First-principles data

CsAg2VO4 (space group I-42m) by r²SCAN+rVV10 => D_calc 5.89 g cm⁻³, energy relative to competing phases 33 meV atom⁻¹, E_coh 4.56 eV per atom
Sn3Sb4 (space group R-3m, No. 166) by r²SCAN+rVV10 => D_calc 6.85 g cm⁻³, energy relative to competing phases 19 meV atom⁻¹, E_coh 3.08 eV per atom, DOS at EF 0.33 per eV per atom